Calculated properties

Calculations on a (10-12) slab of CaMg₅As₄ (space group P-3m1) (Mg termination above Mg and As, from the bulk band edges) with HSE06 yield an ionization potential of 3.95 eV.
With HSE06, we obtain for a (100) slab of K₄SrU₃O₁₂ (space group Im-3m) (O termination above SrU₃O₈, from the bulk band edges) an electron affinity (EA) of 2.40 eV.
Calculations on a disordered solid solution of Y₅.₃₃₃In₀.₆₆₇WO₁₂ (space group R-3) with r²SCAN yield an energy of mixing of 4.5 meV per atom, a regular solution parameter Ω of 0.144 eV per shared site, a density ρ of 6.04 g/cc and an excess volume relative to Vegard's law of 0.3 %.
Calculations on sulfur incorporated on the fluorine sublattice (S(F)) in β-yttrium(III) fluoride (site 4c at 0.48 0.25 0.91) with r2SCAN with HSE06 band edges (remark: further charges may be stable) yield an unpaired electron count at charge +3 of 0.00, an unpaired electron count at charge +2 of 1, an unpaired electron count at charge +1 of 0.00, an unpaired electron count at charge 0 of 1 and an unpaired electron count at charge -1 of 0.00.
With r²SCAN, we obtain for a (100) slab of ordered CaIn₀.₅Ga₀.₅N (space group P4mm) (half a plane of CaInN termination above CaGaN) an E_surf of 0.90 J/m².
Calculations on a (11-20) slab of NaY₃SiS₇ (space group P6₃) (half a plane of Na₂Si₂S₂ termination above 2 S) with r²SCAN yield an E_surf of 0.74 J/m².
With r²SCAN, we obtain for a (001) slab of NbCrP (space group Pnma) (Cr termination above P) a magnetic moment within the atomic spheres of the uppermost Cr atoms of 3.45 Bohr magnetons.
Calculations on a (100) slab of Ba₂FeSbS₅ (space group Pnma) (S termination above Sb, from the bulk band edges) with HSE06 yield an ionization potential of 6.30 eV.
Calculations on chlorine incorporated on the oxygen sublattice (Cl(O)) in GaAlO₃ (space group Pna2₁) (site 4a at 0.03 0.34 0.06) with r2SCAN with HSE06 band edges (remark: further charges may be stable) yield an unpaired electron count at charge +1 of 0.00 and an unpaired electron count at charge 0 of 1.
Calculations on interstitial oxygen (Oᵢ) in La₄Zr₃O₁₂ (space group P1) with r2SCAN with HSE06 band edges (remark: further charges may be stable) yield a trap level Et − Ev (2-/0) of 1.43 eV and a trap depth Ec − Et (2-/0) of 4.04 eV.
With HSE06, we obtain for a vacancy–strontium defect pair (V(Al)–Sr(La)) in rhombohedral lanthanum aluminium oxide (remark: the host may rearrange around Sr_La–v_Al(+1); a lower state of Sr_La–v_Al(+1) may be missing) a M_tot (q = +1) of 1 Bohr magnetons.
With r²SCAN, we obtain for a (20-1) slab of Ge₃Se₄ (space group C2/m) (Se termination above Ge) an E_surf of 0.12 J/m².
With r²SCAN, we obtain for the Ge_Sn–Sn_Ge double antisite in ordered Sn₀.₅Ge₀.₅O₂ (space group Cmmm) (charge: 0) a total energy change on exchanging the positions of two nearby atoms of -0.13 eV.
With r²SCAN, we obtain for YbCrO3 (space group Pnma) an absolute value of the spin moment μS at the Yb site (SOC included) of 0.76 Bohr magnetons and an absolute value of the spin moment μS at the Cr site (SOC included) of 2.25 Bohr magnetons.
With HSE06, we obtain for a (111) slab of Ba₂CaSnS₄ (space group P2/m) (Ba₂CaSnS₄ termination above Ba₂CaSnS₄, from the bulk band edges) an ionization potential of 3.95 eV.
Calculations on a (001) slab of Hf₂TiPd₄As₄ (space group Pm) (half a plane of As termination above Pd, Pd, As and Ti) with r²SCAN yield a workfunction of 4.83 eV.
With r²SCAN, we obtain for a (10-10) slab of SmAgSi (space group P-62m) (SmAgSi termination above Ag and, on the other side, Ag termination above Si) an average surface formation energy of 1.41 J/m² and a mean tensile surface stress averaged over in-plane directions of 0.6 N/m.
Calculations on a (100) slab of C₃H₆KO₇P (space group P2₁2₁2₁) (KHO (out of KHO₂) termination above HO, HO (out of HC₂O), half a plane of O, P, 2 C (out of HC₂O), O, H, O (out of KHO₂) and H₂C, from the bulk band edges) with r2SCAN+rVV10 yield an ionization potential of 5.58 eV.
With r2SCAN+U, we obtain for a (100) slab of Sr₂NbMoO₆ (space group C2/m) (Sr₂O₂ termination above 2 O, from the bulk band edges) an electron affinity (EA) of 0.89 eV.
With r²SCAN, we obtain for the neutral oxygen vacancy (V(O)) in IGZO (space group Cmcm) (site 8f at 0 0.24 0.51, O-rich) an unrelaxed defect formation energy of 4.51 eV and a variation of the total magnetic moment of 0.0 Bohr magnetons.
With r2SCAN+rVV10, we obtain for Mg and Mn on each other's sites in Mg3MnTe4 (space group P-4m2) (charge: 0) a total energy change on exchanging the positions of two nearby atoms of 0.04 eV.
With r²SCAN, we obtain for a (111) slab of EuHg (space group Pm-3m) (half a plane of Hg termination above Eu) an E_surf of 0.75 J/m².
With r²SCAN, we obtain for the (10-14) surface of BaZr(BO3)2 (space group R-3c) (ending in O over B, O, O and BaZr) an unoccupied surface-state depth (Ec − Ess) of 0.29 eV and a direction-averaged surface stress (tensile positive) of 0.8 N/m.
Calculations on a (100) slab of magnesium dimolybdate (space group P2₁/c) (O termination above O and Mo) with r²SCAN yield an offset of occupied surface levels above the VB edge of 0.38 eV and a direction-averaged surface stress (tensile positive) of -0.4 N/m.